{"compound": "Mn2Co4SnSb", "space_group": "R-3m", "method": "PET-OMat-S (machine-learned potential)", "formation energy [eV per atom]": -0.12}
{"compound": "Li2Gd2Si3", "space_group": "Cmcm", "method": "PBE+U", "formation energy [eV per atom]": -0.60}